Calculated properties

1. Au2Cu2InSn (space group I4mm), (100) surface, 8.0 Å film: PET-MAD-S 1.6 (machine-learned potential) E_surf 0.9 J m-2
2. Sr₂Pb₃(100) slab (space group P4/mbm), 16.9 Å film: optB88-vdW E_surf 0.6 J m-2
3. Pt₂AgCu₄Al₃(010) slab (space group Cm), 6.3 Å film: r2SCAN meta-GGA (remark: doubtful: it includes the strain energy of another functional's geometry) E_surf 1.4 J m-2
4. LiMnS₂(11-20) slab (space group R-3m), 5.3 Å film: MACE-MPA-0 (machine-learned potential) (remark: not the ground state) E_surf 0.5 J m-2
5. chalcopyrite AgInSe₂(110) slab, 4.4 Å film: DFT (PBE) E_surf 0.2 J m-2
6. trigonal Te(0001) slab (space group P3₁21), 7.9 Å film: r2SCAN meta-GGA (remark: doubtful: it includes the strain energy of another functional's geometry) E_surf 0.6 J m-2
7. Al2CO (space group P-6m2), (11-20) surface, 8.7 Å film: DFT (PBE) E_surf 1.2 J m-2
8. W₆Mo(11-20) slab (space group R-3), 6.0 Å film: EAM (force field) E_surf 3.0 J m-2
9. TaWN2 (space group P-6m2), (11-20) surface, 7.2 Å film: DFT (PBEsol) E_surf 2.5 J m-2
10. InGaSe₃(11-20) slab (space group R3c), 3.4 Å film: r2SCAN meta-GGA (remark: doubtful: it includes the strain energy of another functional's geometry) E_surf 0.4 J m-2
11. Ag(111) slab, 21.5 Å film: PET-OMat-S (machine-learned potential) E_surf 0.7 J m-2; vs observed: Ag (Fm-3m): mean surface energy = 1.14 J/m² (crystal-vapor)
12. YSc₅N₆(100) slab (space group C2/m), 9.7 Å film: DFT (PBE) E_surf 2.6 J m-2
13. WC-type VN(11-20) slab, 5.5 Å film: PET-OMat-S (machine-learned potential) E_surf 3.0 J m-2
14. NbTe4 (space group P4/mcc), (110) surface, 14.0 Å film: DFT (PBE) E_surf 0.2 J m-2
15. NiAs-type SnCu(10-10) slab, 3.5 Å film: r2SCAN meta-GGA (remark: doubtful: it includes the strain energy of another functional's geometry) E_surf 0.7 J m-2
16. InGaN₂(100) slab (space group Pmn2₁), 5.1 Å film: PET-OMat-S+D3(BJ) (machine-learned potential) E_surf 1.7 J m-2
17. LiGe(001) slab (space group I4₁/amd), 17.1 Å film: DFT (PBEsol) E_surf 0.5 J m-2
18. NaCl-type AlAs(001) slab, 7.9 Å film: PBE+D3(BJ) (remark: doubtful: it includes the strain energy of another functional's geometry) E_surf 0.8 J m-2
19. karrooite (MgTi2O5) (space group Cmcm), (001) surface, 10.1 Å film: DFT (PBE) E_surf 1.1 J m-2
20. LaB₁₂(001) slab (space group Fm-3m), 7.6 Å film: DFT (PBE) E_surf 3.3 J m-2
21. WMoSi₄(100) slab (space group C2/m), 3.9 Å film: DFT (PBE) (remark: doubtful: it includes the strain energy of another functional's geometry) E_surf 2.4 J m-2
22. PdAuSn₈(010) slab (space group C222), 5.9 Å film: DFT (PBEsol) (remark: doubtful: it includes the strain energy of another functional's geometry) E_surf 0.3 J m-2
23. In₃GaN₄(010) slab (space group Cm), 8.6 Å film: DFT (PBEsol) E_surf 1.4 J m-2
24. ZrSi₃O₈(100) slab (space group Cmmm), 9.1 Å film: DFT (PBEsol) E_surf 1.2 J m-2
25. GaAl₂P₃(010) slab (space group Imm2), 17.4 Å film: DFT (PBEsol) E_surf 1.0 J m-2
26. TiWAl₄(010) slab (space group Amm2), 9.6 Å film: EAM (force field) E_surf 1.2 J m-2
27. dhcp Co(0001) slab, 6.1 Å film: MACE-MPA-0 (machine-learned potential) E_surf 2.2 J m-2; vs observed: Co (phase not stated): mean surface energy = 2.282 J/m² (high temperature, printed temperature unit doubtful)
28. Al₂S₃(10-10) slab (space group R-3c), 5.2 Å film: DFT (PBEsol) E_surf 0.5 J m-2
29. LuCoMnSi₂(100) slab (space group I-4m2), 5.8 Å film: PET-OMat-S (machine-learned potential) E_surf 2.0 J m-2
30. TlSe-type InTlTe2 (space group I4/mcm), (101) surface, 8.1 Å film: optB88-vdW (remark: doubtful: it includes the strain energy of another functional's geometry) E_surf 0.1 J m-2
31. BaSi(100) slab (space group Cmcm), 10.1 Å film: DFT (PBE) E_surf 0.7 J m-2
32. orthorhombic PtSi (space group Pnma), (010) surface, 5.5 Å film: DFT (PBE) E_surf 1.4 J m-2